Simulation summary

| Compound | Symmetry | System | Theory | Computed energy band gap [eV] | measured |
|---|---|---|---|---|---|
| bct Sn | No. 139 | uniaxially strained by -2.4% along [100] | LDA | 0.00 | unstrained Sn (α, Fd-3m): band gap 0.0 eV (300 K) |
| 2H-Si₀.₅Ge₀.₅ | - | - | GW (G0W0@PBE) | 0.86 | Si0.5Ge0.5 (alloy, amorphous): optical gap 1.43 eV (film, hydrogenated a-Si,Ge:H, about 50 at.% Ge, magnetron sputtered, Tauc plot) |
| HfYC₂ | No. 166 | using the YNbC₂ cell parameters | GGA-PBEsol | 0.00 | - |
| Pb4S2SeTe | Pm | - | GW (G0W0@PBE) | 0.64 | - |
| Ti₂PbBaO₆ | No. 38 | using the BaPbSn₂O₆ cell parameters | HSE | 3.87 | - |
| Ni₂PtFe₃ | No. 123 | using the Fe₃PtPd₂ cell parameters | GGA-PBE | 0.00 | - |
| Ti₂CN | No. 166 | - | r²SCAN | 0.00 | - |
| CoSn2 | I4/mcm | - | r²SCAN | 0.00 | - |